Relaxed structures from a DFT study of N on O's site near the interface of amorphous Al2O3 on amorphous InGa3Zn2O8

They can include metastable forms and reference structures, such as a clean host or a free molecule. Learned potentials proposed many of the starting structures, and made any amorphous part.

A periodic cell (Al52Ga30In10NO157Zn20, charge +2, net moment 1 μB), relaxed in HSE06:
270
Lattice="11 0 0 0 11 0 0 0 25.3497" pbc="T T T"
Ga 8.428 3.824 0.151
In 2.582 3.838 0.35
O 7.85 9.353 0.269
O 0.369 9.878 0.296
Zn 7.246 0.25 0.527
Zn 3.673 0.633 0.695
O 5.612 7.137 0.679
Ga 5.687 5.224 0.928
Ga 9.625 9.094 0.902
O 8.998 5.405 1.05
Ga 3.536 7.285 1.032
O 5.87 3.178 1.193
In 0.008 6.165 1.157
O 1.594 7.662 1.213
O 3.771 5.33 1.308
O 9.105 2.75 1.505
Zn 0.042 2.882 1.604
O 0.471 0.999 1.719
O 3.079 2.303 1.699
O 3.409 10.084 1.817
Zn 1.561 9.626 1.882
O 6.35 0.396 2.245
O 9.104 10.443 2.197
O 0.793 4.508 2.326
O 9.935 7.753 2.273
Zn 8.372 6.362 2.641
Ga 6.107 2.144 2.657
O 6.041 5.447 2.815
O 4.036 7.722 2.828
Ga 10.415 0.355 3.073
O 7.322 7.925 3.071
Zn 8.832 3.524 3.169
Zn 4.319 4.599 3.213
Ga 5.719 7.202 3.445
In 7.393 9.952 3.388
Ga 2.886 1.989 3.478
Ga 3.993 9.879 3.534
O 0.504 9.822 3.59
O 4.69 2.681 3.862
Ga 10.717 8.117 3.903
O 7.319 2.518 4.01
O 0.971 6.772 4.004
Ga 1.23 4.873 4.064
O 8.961 5.148 4.094
O 3.002 0.361 4.205
O 10.012 1.755 4.238
Zn 2.801 7.218 4.327
O 5.581 9.723 4.413
O 1.771 2.967 4.538
O 3.155 5.249 4.647
O 8.535 10.63 5.028
O 3.173 8.911 5.106
Zn 1.743 10.265 5.134
Ga 8.31 1.46 5.227
O 5.429 7.194 5.3
Ga 5.547 2.621 5.561
O 9.988 8.041 5.557
Zn 10.805 2.815 5.73
O 0.519 4.686 5.796
O 6.096 4.342 5.91
In 8.089 4.784 5.9
Zn 4.71 5.685 6.109
Ga 4.919 8.857 6.062
O 6.667 1.304 6.237
Zn 10.773 6.393 6.44
O 8.887 2.808 6.464
In 2.398 3.848 6.487
O 0.624 10.292 6.647
O 4.055 2.541 6.71
In 8.928 9.417 6.689
O 4.622 10.486 7.037
O 6.91 9.095 7.235
O 9.111 5.852 7.256
O 0.941 2.523 7.423
O 1.285 7.093 7.442
Ga 6.408 10.888 7.487
O 3.599 5.193 7.628
Zn 1.36 0.651 7.707
O 4.351 8.033 7.85
Ga 0.799 8.791 7.753
O 8.514 0.204 8.102
Ga 4.306 1.812 8.37
In 7.907 2.316 8.413
O 10.054 8.935 8.428
Ga 3.827 9.818 8.634
N 6.669 4.14 8.734
Zn 2.809 6.922 8.699
O 2.993 0.65 8.792
O 6.008 1.24 8.777
Ga 4.837 4.688 8.963
O 2.058 9.314 8.953
Zn 9.238 5.267 9.059
In 6.054 7.931 9.121
Ga 0.271 2.774 9.178
O 7.28 5.172 9.261
O 9.549 3.321 9.408
O 0.122 0.886 9.55
O 4.139 3.14 9.652
O 5.364 9.807 9.748
Ga 9.431 0.032 9.781
O 1.47 3.99 9.854
O 4.744 6.272 9.893
Ga 9.503 8.068 9.96
O 7.776 7.576 10.064
O 10.245 6.431 10.229
Zn 1.787 10.985 10.306
O 8.137 1.183 10.539
Zn 6.18 0.392 10.634
O 2.262 6.901 10.763
Ga 2.835 3.266 10.929
O 9.768 9.613 11.004
In 0.727 5.466 11.263
O 2.88 9.837 11.355
O 2.221 1.647 11.483
In 9.086 2.682 11.73
Zn 7.644 6.338 11.686
Ga 4.167 6.416 11.72
O 3.446 4.627 12.028
Ga 2.127 8.353 12.004
O 5.189 1.125 12.118
O 10.88 3.654 12.055
O 8.101 4.526 12.137
O 5.876 7.048 12.245
Zn 3.61 0.141 12.569
O 10.196 1.099 12.817
Ga 0.985 1.427 12.878
O 8.368 7.892 12.916
Ga 9.745 9.122 12.87
O 0.514 8.307 12.978
O 3.386 7.501 13.076
O 0.695 5.656 13.338
Ga 6.116 1.921 13.459
Ga 6.602 8.282 13.488
O 7.963 2.155 13.611
O 1.912 10.99 13.565
O 5.941 3.731 13.701
Al 7.779 4.145 13.839
Zn 4.072 4.185 13.779
O 6.472 10.08 13.769
Al 0.116 4.076 13.855
O 1.328 2.779 14.004
Al 0.685 7.082 14.31
O 9.683 10.051 14.445
Ga 9.381 0.974 14.594
O 9.49 4.046 14.582
O 7.463 5.649 14.795
Al 3.709 7.528 14.901
O 4.165 5.73 15.041
O 5.479 1.395 15.15
O 5.749 7.632 15.081
O 3.383 9.332 15.138
Al 2.013 10.475 15.222
O 2.051 6.85 15.342
O 10.291 7.304 15.314
Al 6.434 10.867 15.321
O 3.272 3.453 15.513
Al 5.849 5.814 15.639
Al 1.478 2.534 15.805
O 0.806 4.305 15.834
Al 8.736 6.524 15.751
O 8.03 0.408 15.9
O 10.528 1.931 15.851
Al 2.502 5.155 15.866
Al 9.948 9.014 15.937
O 2.301 0.984 16.06
O 8.277 8.256 16.113
O 0.668 9.66 16.07
Al 4.777 2.737 16.194
Al 9.831 3.588 16.374
O 5.825 4.157 16.499
O 5.752 9.819 16.535
Al 6.611 8.241 16.746
Al 4.093 9.378 16.779
O 9.025 5.204 16.929
O 8.138 2.892 16.957
O 4.08 7.655 17.008
O 6.732 6.403 17.173
Al 7.361 4.439 17.361
Al 8.029 1.231 17.478
O 2.624 5.309 17.606
O 4.364 1.973 17.687
O 2.918 10.221 17.652
O 1.602 2.594 17.768
Al 1.168 9.631 17.805
Al 2.74 1.053 17.925
O 10.392 3.496 18.192
Al 2.92 6.978 18.151
O 10.277 9.134 18.158
O 6.61 0.633 18.34
O 1.476 7.971 18.267
Al 1.272 4.349 18.366
O 9.441 0.843 18.479
Al -0.001 1.834 18.547
O 6.916 8.553 18.476
O 0.968 0.238 18.598
O 0.21 5.745 18.625
Al 7.338 6.857 18.932
Al 9.548 5.077 18.953
Al 10.831 7.454 18.986
O 7.589 4.799 19.081
O 9.08 6.877 19.09
Al 5.216 1.566 19.219
Al 6.472 10.081 19.397
Al 9.56 10.286 19.359
O 4.812 9.372 19.645
O 3.478 0.946 19.685
O 3.576 6.804 19.761
O 6.059 2.921 20.131
O 2.021 4.247 20.058
O 6.075 6.463 20.118
O 8.065 10.09 20.225
O 0.576 1.921 20.258
Al 1.087 0.173 20.485
Al 6.256 4.712 20.512
O 5.816 0.474 20.634
Al 5.011 7.851 20.628
O 2.191 9.749 20.601
O 9.882 4.707 20.678
O 0.265 7.508 20.709
Al 3.864 10.473 20.67
Al 3.062 5.505 20.81
O 10.534 10.364 20.797
Al 1.455 3.035 21.228
O 4.485 4.609 21.392
Al 6.687 1.826 21.455
Al 0.156 5.82 21.53
Al 1.831 8.147 21.528
O 6.338 8.633 21.622
O 8.366 2.322 21.942
O 1.915 6.26 21.906
O 3.696 8.197 21.884
Al 7.739 9.566 21.884
O 7.306 4.858 22.02
Al 8.979 4.167 22.114
O 1.126 0.412 22.291
O 2.813 2.445 22.261
O 0.573 4.003 22.361
O 4.03 10.924 22.481
Al 4.262 3.38 22.637
Al 10.753 10.169 22.597
O 9.223 9.042 22.721
O 5.735 2.424 22.838
O 9.927 5.999 22.811
O 7.252 0.077 22.87
Al 2.607 0.818 23.038
O 0.955 8.831 23.053
Al 8.59 1.362 23.445
Al 6.701 5.766 23.413
O 5.132 6.389 23.431
Al 9.376 7.459 23.536
Al 4.321 7.898 23.473
Al 5.51 10.777 23.463
O 10.08 0.462 23.895
O 9.399 3.679 23.885
Al 0.152 3.968 24.02
O 7.7 7.106 24.033
O 5.477 9.139 24.153
O 4.174 3.472 24.411
O 2.25 0.544 24.709
Al 5.827 2.596 24.735
O 3.022 7.959 24.671
O 7.62 1.939 24.828
O 6.753 4.563 24.79
Al 1.198 8.374 24.782
O 5.304 0.806 24.924
O 0.677 2.594 25.03
O 1.053 5.133 24.984
O 10.391 7.713 24.982
Al 6.669 8.168 25.037
Al 0.522 0.731 25.204

A periodic cell (Al52Ga30In10NO157Zn20, charge +1), relaxed in HSE06:
270
Lattice="11 0 0 0 11 0 0 0 25.3497" pbc="T T T"
Ga 8.399 3.856 0.176
O 7.859 9.356 0.241
O 0.337 9.888 0.263
In 2.578 3.89 0.406
Zn 7.263 0.247 0.514
Zn 3.647 0.654 0.683
O 5.634 7.187 0.693
Ga 9.62 9.083 0.896
Ga 5.592 5.237 0.965
O 8.985 5.432 1.048
Ga 3.509 7.329 1.012
O 3.737 5.449 1.128
In -0.001 6.169 1.145
O 5.857 3.164 1.219
O 1.563 7.687 1.167
O 9.092 2.776 1.513
Zn 0.027 2.882 1.597
O 0.451 0.997 1.695
O 3.062 2.295 1.687
O 3.4 10.07 1.75
Zn 1.552 9.655 1.839
O 6.324 0.339 2.203
O 9.094 10.445 2.175
O 0.818 4.5 2.292
O 9.937 7.745 2.269
Ga 6.086 2.079 2.648
Zn 8.35 6.328 2.678
O 6.051 5.509 2.797
O 4.006 7.77 2.821
Ga 10.413 0.346 3.054
Zn 8.809 3.48 3.214
O 7.35 7.916 3.15
Ga 5.693 7.273 3.427
In 7.396 9.953 3.379
Ga 2.901 2.003 3.469
O 0.516 9.832 3.548
Ga 3.954 9.825 3.479
O 4.721 2.545 3.926
Zn 4.834 4.584 3.923
Ga 10.796 8.104 3.861
O 7.339 2.377 3.98
Ga 1.313 4.872 4.016
O 1.059 6.78 3.967
O 2.995 0.34 4.135
O 8.897 5.106 4.134
O 10.031 1.732 4.229
O 5.56 9.665 4.353
Zn 2.92 7.147 4.464
O 1.769 2.932 4.551
O 3.144 5.178 4.671
O 8.542 10.601 5.021
O 3.149 8.933 5.112
Zn 1.73 10.284 5.099
Ga 8.35 1.425 5.24
O 5.249 7.142 5.272
O 10.106 8.109 5.533
Ga 5.564 2.484 5.634
O 6.066 4.29 5.578
Zn 10.907 2.804 5.669
O 0.533 4.715 5.742
In 8.092 4.787 6.002
Ga 4.906 8.887 6.028
O 6.76 1.303 6.376
O 8.965 2.799 6.442
Zn 10.834 6.422 6.394
In 2.447 3.984 6.476
Zn 5.126 5.762 6.58
In 8.896 9.335 6.647
O 0.667 10.442 6.647
O 4.107 2.64 6.799
O 4.694 10.538 6.998
O 6.907 8.999 7.148
O 9.143 6.042 7.209
O 1.007 2.572 7.423
O 1.252 7.224 7.426
Zn 1.589 0.739 7.654
O 3.426 5.322 7.732
Ga 0.792 8.921 7.713
Ga 6.437 10.792 7.722
O 4.331 8.077 7.831
O 8.453 0.122 8.131
O 7.284 4.482 8.218
In 7.971 2.283 8.307
N 6.209 5.473 8.255
Ga 4.403 1.994 8.482
O 10.049 9.001 8.459
Ga 3.913 9.851 8.584
O 3.142 0.749 8.848
Zn 2.669 7.036 8.774
O 6.103 1.43 8.858
Zn 9.014 5.255 8.947
In 6.139 7.722 8.886
O 2.107 9.458 8.87
Ga 0.269 2.767 9.145
Ga 4.644 4.979 9.129
O 9.524 3.301 9.365
O 5.636 9.903 9.479
O 0.146 0.887 9.565
O 4.258 3.317 9.777
Ga 9.492 10.952 9.752
O 1.454 3.966 9.899
Ga 9.493 8.011 9.936
O 4.441 6.543 10.096
O 7.752 7.511 10.071
Zn 1.849 0.015 10.271
O 9.991 6.286 10.265
Zn 6.301 0.398 10.644
O 8.222 1.095 10.574
O 1.796 7.046 10.658
Ga 2.839 3.32 10.973
O 9.796 9.539 11.012
In 0.588 5.451 11.239
O 2.923 9.811 11.317
O 2.287 1.666 11.506
In 9.104 2.616 11.73
Zn 7.804 6.343 11.733
Ga 4.335 6.415 11.924
Ga 2.089 8.336 11.946
O 5.25 1.057 12.121
O 10.869 3.612 12.081
O 8.095 4.469 12.122
O 3.447 4.677 12.095
O 6.02 6.927 12.422
Zn 3.637 0.114 12.539
O 10.235 1.054 12.849
Ga 1.018 1.425 12.874
Ga 9.802 9.138 12.886
O 8.455 7.867 12.973
O 3.386 7.525 13.052
O 0.553 8.359 13.058
O 0.608 5.669 13.332
Ga 6.141 1.873 13.472
O 7.984 2.118 13.624
Ga 6.707 8.249 13.579
O 1.956 10.989 13.556
O 5.949 3.684 13.71
Zn 4.078 4.128 13.807
Al 7.78 4.117 13.836
O 6.523 10.046 13.811
Al 0.112 4.07 13.87
O 1.337 2.778 14.011
Al 0.675 7.081 14.323
O 9.674 10.036 14.484
Ga 9.397 0.949 14.615
O 9.483 4.026 14.598
O 7.471 5.626 14.807
Al 3.71 7.527 14.906
O 4.177 5.723 15.026
O 5.758 7.621 15.125
O 5.488 1.366 15.164
O 3.403 9.322 15.152
Al 2.032 10.465 15.211
O 2.062 6.828 15.322
O 10.308 7.289 15.372
Al 6.45 10.843 15.354
O 3.283 3.439 15.528
Al 5.854 5.803 15.647
Al 1.474 2.525 15.81
O 0.815 4.301 15.826
Al 8.746 6.506 15.763
O 8.037 0.4 15.931
O 10.535 1.925 15.87
Al 2.508 5.143 15.863
Al 9.954 9.002 15.98
O 2.302 0.977 16.057
O 8.268 8.232 16.118
O 0.687 9.652 16.062
Al 4.787 2.715 16.203
Al 9.812 3.569 16.385
O 5.821 4.143 16.503
O 5.76 9.8 16.565
Al 6.613 8.219 16.777
Al 4.1 9.363 16.805
O 9.018 5.188 16.944
O 8.125 2.883 16.977
O 4.064 7.638 17.016
O 6.725 6.377 17.195
Al 7.348 4.433 17.379
Al 8.012 1.223 17.504
O 2.62 5.298 17.604
O 2.916 10.218 17.649
O 4.364 1.958 17.694
O 1.604 2.59 17.766
Al 1.176 9.629 17.793
Al 2.738 1.046 17.925
O 10.258 9.131 18.118
O 10.393 3.49 18.191
Al 2.902 6.965 18.154
O 1.463 7.968 18.26
O 6.6 0.615 18.361
Al 1.265 4.342 18.365
O 9.443 0.846 18.474
Al 10.998 1.828 18.537
O 6.913 8.525 18.506
O 0.961 0.231 18.585
O 0.204 5.74 18.605
Al 9.545 5.069 18.951
Al 7.33 6.829 18.959
Al 10.823 7.444 18.976
O 7.583 4.79 19.098
O 9.075 6.869 19.088
Al 5.208 1.546 19.23
Al 9.563 10.288 19.342
Al 6.457 10.044 19.445
O 4.769 9.363 19.599
O 3.456 0.939 19.686
O 3.556 6.79 19.762
O 6.05 2.899 20.143
O 2 4.25 20.062
O 6.049 6.438 20.126
O 0.57 1.917 20.245
O 8.076 10.13 20.215
Al 1.087 0.17 20.473
Al 6.233 4.69 20.537
O 5.783 0.451 20.642
Al 4.989 7.845 20.599
O 2.179 9.741 20.587
O 9.877 4.705 20.67
O 0.261 7.495 20.694
Al 3.854 10.461 20.668
Al 3.049 5.497 20.825
O 10.541 10.346 20.774
Al 1.433 3.031 21.23
O 4.466 4.591 21.402
Al 6.681 1.796 21.476
Al 0.147 5.814 21.533
Al 1.818 8.149 21.522
O 6.346 8.684 21.499
O 8.356 2.344 21.932
O 1.904 6.263 21.914
O 3.694 8.211 21.863
Al 7.736 9.599 21.87
O 7.284 4.861 22.035
Al 8.966 4.193 22.119
O 1.113 0.415 22.272
O 2.792 2.443 22.253
O 0.547 4.001 22.36
O 4.008 10.925 22.477
Al 10.736 10.179 22.584
Al 4.243 3.365 22.655
O 9.206 9.051 22.704
O 7.235 0.118 22.834
O 5.72 2.415 22.843
O 9.891 5.999 22.787
Al 2.588 0.82 23.034
O 0.932 8.834 23.029
Al 6.671 5.76 23.437
O 5.117 6.416 23.401
Al 8.597 1.421 23.45
Al 9.355 7.464 23.522
Al 4.309 7.923 23.463
Al 5.495 10.811 23.457
O 10.065 0.478 23.866
O 9.371 3.674 23.89
Al 0.134 3.95 24.026
O 7.682 7.111 24.007
O 5.507 9.149 24.088
O 4.145 3.444 24.421
O 3.011 8.033 24.645
O 2.224 0.533 24.695
O 7.605 1.944 24.833
Al 5.805 2.604 24.761
O 6.71 4.571 24.818
Al 1.181 8.39 24.763
O 5.288 0.811 24.922
O 0.65 2.583 25.02
O 1.019 5.132 24.968
O 10.373 7.715 24.958
Al 6.668 8.179 25.024
Al 0.502 0.738 25.192

A periodic cell (Al52Ga30In10NO157Zn20, charge +1, net moment 2 μB), relaxed in HSE06:
270
Lattice="11 0 0 0 11 0 0 0 25.3497" pbc="T T T"
Ga 8.383 3.889 0.195
O 7.872 9.345 0.237
O 0.288 9.887 0.282
In 2.554 3.894 0.389
Zn 7.525 0.285 0.675
Zn 3.599 0.672 0.669
O 5.645 7.191 0.753
Ga 5.566 5.233 0.938
Ga 9.597 9.068 0.922
Ga 3.443 7.322 0.993
O 8.96 5.446 1.124
O 3.708 5.456 1.135
O 5.808 3.171 1.203
In 10.979 6.171 1.203
O 1.52 7.7 1.179
O 9.039 2.799 1.546
Zn 10.988 2.877 1.631
O 0.386 0.985 1.727
O 2.986 2.306 1.673
O 3.3 10.132 1.777
Zn 1.463 9.673 1.882
O 6.304 0.334 2.196
O 9.004 10.514 2.151
O 0.758 4.492 2.346
O 9.897 7.771 2.325
Ga 6.067 2.077 2.614
Zn 8.324 6.393 2.728
O 6.006 5.495 2.788
O 3.939 7.812 2.767
Ga 10.325 0.371 3.103
Zn 8.747 3.608 3.211
O 7.277 7.968 3.153
Ga 5.628 7.276 3.292
Ga 2.825 2.007 3.449
Ga 3.869 9.894 3.486
In 7.313 9.985 3.463
O 0.399 9.826 3.593
O 7.313 2.436 3.929
O 4.667 2.518 3.864
Zn 4.772 4.537 3.854
O 1.006 6.742 3.933
Ga 10.736 8.068 3.955
Ga 1.28 4.843 4.075
O 2.877 0.367 4.173
O 8.813 5.184 4.216
O 10.03 1.798 4.274
Zn 2.854 7.149 4.342
O 5.446 9.773 4.41
O 1.768 2.968 4.566
O 3.153 5.196 4.729
O 8.6 10.655 4.982
O 5.128 7.226 5.146
O 2.992 8.935 5.058
Zn 1.604 10.324 5.127
Ga 8.324 1.498 5.201
Ga 5.475 2.45 5.574
O 5.934 4.245 5.602
O 10.071 8.02 5.641
Zn 10.761 2.896 5.808
O 0.568 4.71 5.832
Ga 4.661 8.87 5.985
In 7.931 4.891 6.066
O 6.67 1.21 6.173
Zn 4.897 5.796 6.332
O 8.806 2.847 6.467
In 2.464 3.879 6.51
Zn 10.789 6.35 6.593
In 9.119 9.557 6.713
O 0.598 10.291 6.726
O 4.039 2.459 6.757
O 4.592 10.446 7.036
N 6.711 6.372 7.297
O 7.116 9.188 7.284
O 9.226 5.677 7.431
Ga 6.37 10.84 7.418
O 0.953 2.524 7.459
O 1.374 7.055 7.499
O 3.799 5.098 7.747
Zn 1.423 0.65 7.772
O 4.281 8.037 7.803
Ga 0.867 8.748 7.803
O 8.789 0.284 8.096
Ga 4.394 1.837 8.439
In 7.985 2.286 8.436
O 10.118 8.847 8.472
O 6.104 1.188 8.736
O 6.96 4.149 8.704
Zn 2.929 6.773 8.693
Ga 3.868 9.77 8.686
O 3.088 0.672 8.856
In 6.206 7.859 8.876
Ga 5.231 4.674 9.045
O 2.063 9.408 8.985
Ga 0.29 2.799 9.211
Zn 8.792 5.246 9.232
O 9.553 3.295 9.511
O 0.205 0.91 9.665
O 4.392 3.163 9.724
O 5.478 9.704 9.69
Ga 9.529 0.002 9.804
O 1.577 3.953 9.856
O 4.944 6.251 9.93
O 7.859 7.173 9.948
Ga 9.539 7.932 9.954
O 10.244 6.299 10.281
Zn 1.874 0.016 10.35
Zn 6.27 0.287 10.612
O 8.177 1.091 10.571
O 2.358 6.876 10.74
Ga 2.982 3.276 10.9
O 9.72 9.517 10.989
In 0.793 5.42 11.234
O 2.971 9.821 11.36
O 2.36 1.677 11.527
In 9.136 2.635 11.711
Ga 4.252 6.416 11.707
Zn 7.689 6.326 11.787
O 3.516 4.639 12.033
Ga 2.192 8.333 11.978
O 5.276 1.059 12.092
O 10.939 3.598 12.059
O 8.12 4.478 12.118
O 5.932 7.016 12.328
Zn 3.664 0.145 12.577
O 10.254 1.066 12.814
Ga 1.038 1.459 12.85
O 8.398 7.879 12.933
Ga 9.787 9.102 12.854
O 0.566 8.301 12.955
O 3.432 7.487 13.071
O 0.722 5.639 13.315
Ga 6.164 1.877 13.441
Ga 6.635 8.279 13.524
O 1.95 0 13.55
O 8.009 2.126 13.615
O 5.975 3.686 13.696
Al 0.143 4.064 13.842
Al 7.804 4.109 13.83
Zn 4.112 4.178 13.781
O 6.506 10.071 13.793
O 1.352 2.775 14.023
Al 0.714 7.068 14.283
O 9.697 10.029 14.434
Ga 9.416 0.953 14.586
O 9.516 4.046 14.574
O 7.48 5.629 14.78
Al 3.728 7.516 14.896
O 4.189 5.72 15.047
O 5.503 1.379 15.142
O 5.769 7.625 15.106
O 3.4 9.322 15.138
Al 2.033 10.471 15.204
O 2.07 6.833 15.328
O 10.314 7.293 15.286
Al 6.456 10.858 15.341
O 3.294 3.446 15.514
Al 5.871 5.804 15.64
Al 8.762 6.505 15.727
Al 1.49 2.525 15.812
O 0.819 4.299 15.843
O 8.058 0.39 15.908
O 10.542 1.922 15.855
Al 2.52 5.142 15.866
Al 9.965 8.999 15.929
O 2.312 0.974 16.058
O 8.295 8.23 16.107
O 0.683 9.656 16.055
Al 4.797 2.723 16.185
Al 9.848 3.583 16.369
O 5.844 4.142 16.492
O 5.765 9.806 16.546
Al 6.631 8.226 16.75
Al 4.102 9.364 16.785
O 9.035 5.197 16.92
O 8.152 2.886 16.951
O 4.078 7.643 17.014
O 6.74 6.386 17.176
Al 7.373 4.432 17.362
Al 8.038 1.227 17.478
O 2.626 5.299 17.609
O 2.923 10.212 17.648
O 4.374 1.963 17.676
O 1.611 2.588 17.768
Al 1.175 9.629 17.792
Al 2.747 1.044 17.922
O 10.272 9.13 18.136
O 10.399 3.491 18.19
Al 2.913 6.969 18.151
O 6.615 0.63 18.336
O 1.469 7.966 18.251
Al 1.268 4.343 18.367
O 9.446 0.838 18.476
Al 0.003 1.826 18.54
O 6.922 8.54 18.479
O 0.971 0.233 18.587
O 0.206 5.741 18.613
Al 7.333 6.84 18.938
Al 9.547 5.071 18.958
Al 10.827 7.449 18.975
O 7.593 4.789 19.083
O 9.077 6.871 19.088
Al 5.215 1.563 19.215
Al 9.55 10.276 19.349
Al 6.463 10.07 19.396
O 4.797 9.366 19.628
O 3.474 0.945 19.673
O 3.55 6.797 19.767
O 6.045 2.916 20.137
O 1.99 4.249 20.073
O 6.049 6.444 20.099
O 0.567 1.917 20.249
O 8.055 10.102 20.221
Al 1.078 0.167 20.477
Al 6.233 4.704 20.527
O 5.795 0.467 20.623
Al 4.992 7.843 20.616
O 2.187 9.75 20.597
O 9.87 4.703 20.68
O 0.264 7.505 20.693
Al 3.865 10.478 20.67
Al 3.037 5.504 20.826
O 10.529 10.348 20.778
Al 1.415 3.035 21.245
O 4.461 4.611 21.406
Al 6.662 1.815 21.475
Al 0.134 5.826 21.535
Al 1.814 8.153 21.53
O 6.333 8.617 21.579
O 1.89 6.26 21.921
O 3.684 8.192 21.876
Al 7.705 9.577 21.88
O 8.338 2.343 21.962
O 7.272 4.876 22.034
Al 8.955 4.206 22.137
O 1.099 0.415 22.275
O 2.784 2.444 22.259
O 0.525 3.995 22.384
O 4.008 10.924 22.48
Al 10.72 10.18 22.586
Al 4.231 3.38 22.656
O 9.19 9.055 22.71
O 7.204 0.099 22.844
O 5.714 2.439 22.845
O 9.878 6.023 22.779
Al 2.577 0.815 23.038
O 0.911 8.835 23.039
Al 6.661 5.767 23.442
Al 8.538 1.363 23.451
O 5.098 6.409 23.474
Al 9.337 7.473 23.537
Al 4.298 7.924 23.477
Al 5.474 10.807 23.508
O 10.035 0.472 23.874
O 9.341 3.739 23.92
Al 0.105 3.958 24.05
O 7.668 7.111 24.028
O 5.474 9.148 24.138
O 4.129 3.479 24.418
O 2.977 8.03 24.646
O 2.169 0.532 24.692
Al 5.777 2.581 24.764
O 6.709 4.578 24.826
Al 1.141 8.393 24.775
O 5.191 0.85 24.906
O 7.59 1.905 24.857
O 0.596 2.585 25.049
O 0.987 5.136 25.004
O 10.351 7.701 24.983
Al 6.658 8.183 25.05
Al 0.458 0.741 25.207
